wurtzite Al₀.₈₃Sc₀.₁₇N doped with 12.5% In on the cation sites, stress-free, one quasi-random Al34Sc8In6N48 cell, lowest unconstrained path found for polarization reversal in 48 formula units by r²SCAN+rVV10 → V/N_cation at the transition state 23.40 Å^3, lattice parameter ratio c/a of the transition-state structure 1.578, calculated VBM–CBM gap (at the transition state) 3.12 eV
(Zn, V)-codoped w-AlN with Zn on 16.7% and V on 8.33% of cation sites, stress-free, one quasi-random Al36Zn8V4N48 cell, uniform polarization reversal through the layered hexagonal structure by r²SCAN+rVV10 → V/N_cation at the transition state 20.06 Å^3, lattice parameter ratio c/a of the transition-state structure 1.276
layered hexagonal (held flat) GaN with Sc on 33.3% of the cation sites, clamped to the wurtzite phase's (0001) plane at +1% biaxial strain, one quasi-random Ga32Sc16N48 cell by r²SCAN+rVV10 → cell volume normalised by the number of cation sites 22.86 Å^3, c/a axial ratio 1.427, half the trace of the in-plane stress tensor (tensile positive) -15.0 GPa
tetragonal-phase Hf₀.₅Zr₀.₅O₂ with space group P42/nmc, clamped to the polar phase's (001) plane at -2% biaxial strain, in its own lowest orientation, one quasi-random Hf16Zr16O64 cell by r²SCAN+rVV10 → cell volume normalised by the number of cation sites 33.09 Å^3, half the trace of the in-plane stress tensor (tensile positive) -2.7 GPa
polar Pca2₁ phase of Hf₀.₅Zr₀.₅O₂ with 6.25 cat.% Mg and compensating vacancies on 3.12% of O sites, (001) film at 0% biaxial strain, one quasi-random Hf15Zr15Mg2O62 cell by r²SCAN+rVV10 → cell volume normalised by the number of cation sites 33.43 Å^3, average anion off-centering along the polar direction, relative to the fluorite sites 0.242 Å, half the trace of the in-plane stress tensor (tensile positive) 0.1 GPa
wurtzite Ga₀.₇₅Sc₀.₂₅N doped with 16.7% La on the cation sites, stress-free, one quasi-random Ga28Sc12La8N48 cell, uniform polarization reversal through the layered hexagonal structure by r²SCAN+rVV10 → V/N_cation at the transition state 26.40 Å^3, lattice parameter ratio c/a of the transition-state structure 1.352, calculated VBM–CBM gap (at the transition state) 1.51 eV
layered hexagonal polymorph of Al₀.₆₇Sc₀.₃₃N (kept unbuckled) containing 8.33% magnesium in its cation sublattice and 8.33% oxygen in its anion sublattice, stress-free, one quasi-random Al28Sc16Mg4N44O4 cell by r²SCAN+rVV10 → cell volume normalised by the number of cation sites 22.09 Å^3, c/a axial ratio 1.251
wurtzite GaN with Ca on 6.25% of the cation sites and compensating vacancies on 2.08% of the N sites, stress-free, one quasi-random Ga45Ca3N47 cell, lowest unconstrained path found for polarization reversal in 48 formula units by r²SCAN+rVV10 → V/N_cation at the transition state 23.81 Å^3, lattice parameter ratio c/a of the transition-state structure 1.636, calculated VBM–CBM gap (at the transition state) 1.33 eV